Calculated properties

[rev-vdW-DF2] reaction Ni(tmeda)Cl2* + SiCl3* → Ni(tmeda)Cl* + SiCl4* on Ni/Si-terminated NiSi(010) (axes b < a < c), tmeda: tetramethylethylenediamine: Ni–Cl distance in the transition state, breaking bond = 2.73 Å, Cl–Si distance in the transition state, forming bond = 2.23 Å, magnitude of the imaginary frequency at the transition state in the rigid-slab approximation = 91 1/cm, q_Bader(ads) at the TS = -0.48 e, E_ZPE(TS) − E_ZPE(IS) = 0.00 eV
[r2SCAN on r2SCAN+rVV10 geometries] Si(100)-(2×1) slab with one NH2 at the same end of every dimer in a row and one H at the opposite end, surface Si atom (bonded to H and 2 Si, and to F of the adsorbate; 1.6 Å below the adsorbate-free surface's top heavy atom) beside reacted SF6 (split into F4S (with no bond to the surface) and 2 × F (on Si)), adsorbed at a surface density of 0.85 × 10¹⁴ per cm² (remark: other products may be lower): atoms-in-molecules (AIM) charge on Si in the ground state = 1.36 e, net Bader charge of the core-ionized silicon atom, core-hole charge included = 0.52 e
[r2SCAN+rVV10] OH/H-terminated GaAs(110) (OH on every top Ga, H on every top As), etch step *Ga + *AsH + HCl(g) + H2O(g) → *Ga-Cl + *AsH-H + H2O(g) (HCl splitting its H-Cl bond over Ga and AsH, with H2O as the proton's relay), A = 1.35 nm² per surface cell (remark: the surface is metastable, as it has a lower form): zero-point energy correction to the co-adsorption energy of the reactant pair before reaction = 0.17 eV, zero-point energy correction to the reaction energy, from separated reactants to separated products = 0.08 eV
[RPBE ΔSCF on r2SCAN+rVV10 geometries] θ-TaN(0001), with a full layer of NH in the places of the next N, C atom (in C6H18HfN3; bonded to 3 H and N; one of 6 alike) of the adsorbed product of the step N-H* + Hf(NMe2)4 → N-Hf(NMe2)3* + HNMe2, adsorbed at a surface density of 1.12 × 10¹⁴ per cm² (remark: its lab check passed, but had no case like this; an idealized termination; the program warned about the relaxation's electronic state; the slab is probably too thin, so it may be 0.4 eV off; the product may have lower forms; the hole is probably overscreened in this small cell): C 1s BE (vs. EF, one-point calibration to experiment) = 285.62 eV
[PBE0-D3(BJ)/SMD//B3LYP-D4] the aqueous cleavage of the Si-N bond of SiF3-NHSi(NH2)3 (a cluster model of silicon nitride) by HF with H3O⁺, 3 further explicit waters, etchant at 1 mol/L, its parts already together, associative path (remark: this method missed its lab check): G(reactant complex) − G(separated reactants) at 25 °C = -32.4 kJ mol⁻¹, Gibbs free energy of the first transition state (Si-F bond formation and 2 H transfers) relative to the separated reactants at 25 °C = -18.9 kJ mol⁻¹, ΔG of the first intermediate (adduct) vs. separated reactants at 25 °C = -77.5 kJ mol⁻¹, free energy of the hydrogen-transfer transition state TS2 with respect to the isolated reactants at 25 °C = -42.2 kJ mol⁻¹, relative Gibbs energy of the adduct INT2 (25 °C, separated reactants as zero) = -58.4 kJ mol⁻¹, TS3 free energy referenced to the free reactants (Si-O bond making, 25 °C) = -43.9 kJ mol⁻¹
[TASK] O-vacancy defect near the interface of an amorphous La2O3 film on amorphous HfO2, site in the amorphous HfO2 film, 1.3 Å off interface 1, bonds to 3 hafnium and 1 lanthanum (remark: one site in one model; a nearby site is lower; a lower state of another sort isn't counted; includes a wider rearrangement of the stack; the same calculation in HSE06 missed its lab check): effective correlation energy U_eff at charge state 0 = 1.05 eV
[r2SCAN] amorphous In-Ga-Zn oxide (In:Ga:Zn = 1:3:2), 10 non-hydroxyl O atoms (those within 4 Å of the defect) at interstitial H (charge +1; as a hydroxyl; nearest metals Zn at 2.5 Å, Zn at 2.5 Å, In at 2.6 Å, In at 2.7 Å and In at 2.8 Å) (remark: not checked against measurements; a learned potential made the glass; without the cell's charged background, about 0.2 eV higher per unit of positive charge): mean O 1s binding energy shift in the initial-state approximation, relative to the same atoms without the defect = 0.17 eV
[r2SCAN] amorphous In-Ga-Zn oxide (In:Ga:Zn = 1:4:1), O atom (bonded to 3 Ga; 2.75 Å from the defect) at an O vacancy (charge +2; the missing O was bonded to 2 Ga and 1 Zn; nearest metals Ga at 2.2 Å, Zn at 2.5 Å, Ga at 2.9 Å, Ga at 3.0 Å and Ga at 3.2 Å) (remark: such values missed their lab check; a learned potential made the glass; includes a lasting rearrangement of the glass): NQCC C_Q for ¹⁷O = 6.08 MHz, η (EFG) = 0.52
[DD-PBE0 on HSE06 geometries] alpha-Al2O3 in R-3c, Mg on Al's site next to N on O's site, charge -1, spin 1/2, about C1 symmetry, nucleus: N with 3 Al at 1.86 to 1.96 Å and 1 Mg at 2.18 Å, part of the defect and with the most spin: ¹⁴N isotropic hyperfine coupling constant = 20.5 MHz, ¹⁴N anisotropic hyperfine constant b (A∥ = a + 2b) = 39.3 MHz, ¹⁴N nuclear quadrupole coupling constant = 6.34 MHz, N↑ − N↓ in the atom's Voronoi cell = 0.851 electrons
[ωB97M-V/SMD//B3LYP-D4] first transition state in the aqueous cleavage of the Si-Si bond of SiH(SiH3)(OH)-SiH3 (a cluster model of silicon) by water (helped by NH3), 3 further explicit waters, etchant at 1 mol/L, associative path; at this point: Si-O forms and H transfer: Si(central)–Si(leaving) Wiberg index = 0.97, IAO atomic charge at the Si centre = 0.67 e, intrinsic atomic orbital (IAO) charge of the departing silicon = 0.37 e, Si-O Wiberg bond order (forming bond) = 0.20
[HSE06] B4 ZnO, Tc replacing Zn, charge +3, spin 1, about C3v symmetry, nucleus: Zn with 4 O at 1.95 to 2.09 Å, 3.45 Å from the atom with the most spin, mean of 3 alike: CQ(⁶⁷Zn) = 17.0 MHz, quadrupole asymmetry parameter = 0.18, N↑ − N↓ in the atom's Voronoi cell = 0.006 electrons, net s-electron spin within the atom's projector augmented-wave sphere = 0.001 electrons, atomic p spin population ρp (PAW sphere) = 0.002 electrons, d-orbital spin population in the atom's PAW sphere = 0.002 electrons
[HSE06] cristobalite-like GeSe2 in I-42d, Au replacing Ge: nearest-neighbour Au–Se distance, charge state -2 = 2.52 Å, off-center distance of the Au dopant, charge state -2 = 0.08 Å, nearest-neighbour Au–Se distance, charge state -3 = 2.46 Å, off-center distance of the Au dopant, charge state -3 = 0.76 Å
[ωB97X-D3(BJ)] gas-phase abstraction Mo(PhEt)2 + CH3 → Mo(cyclo[C(CHCH3)CHCHCHCHCH])(PhEt) + CH4, PhEt: ethylbenzene: activation entropy ΔS‡ at 298 K and 1 bar for the doublet pathway from isolated reactants = -133.1 J/(mol K), ΔZPVE from the separated reactants to the doublet TS = -2.7 kJ mol⁻¹
[r2SCAN+rVV10] SiH2Cl2 adsorbed on TiN(111), with a full layer of F in the places of the next N, coverage 1.08 per nm², intact (remark: an idealized termination): surface distortion energy = 0.00 eV, adsorbate distortion energy = 0.00 eV, adsorbate-slab interaction energy, excluding deformation energies = -0.32 eV, adsorption energy contribution from nonlocal vdW correlation = -0.25 eV, change in zero-point energy upon adsorption = 0.01 eV, highest harmonic vibrational frequency of the adsorbate = 2278 1/cm
[r2SCAN ΔSCF on r2SCAN+rVV10 geometries] Si0.5Ge0.5(100)-(2×1), with one Cl on each dimer atom, O atom (bonded to 2 Si of the surface; O-surface Si 1.62 to 1.64 Å) of reacted O3 (split into 2 × O (on Si) and O (on Ge and Si)), coverage 0.82 per nm² (remark: not checked against measurements; one random arrangement of the alloy; other products may be lower): ΔBE(O 1s) vs. O bonded to O in O3(g) = -4.51 eV, O 1s initial-state shift vs O bound to O in gaseous O3 = -1.53 eV, ΔBE_final-state(O 1s) relative to O bonded to O in O3(g) = -2.98 eV
[CCSD(T)//ωB97X-D3(BJ)] the gas-phase protolysis MoOCl4 + PH3 → MoO(PH2)Cl3 + HCl (remark: the same calculation in ωB97M-V missed its lab check on activation energies; its basis overbinds saddles with such heavy atoms, so the barrier is probably too low): enthalpy of activation at 298 K (singlet pathway, from separated reactants) = 56.6 kJ mol⁻¹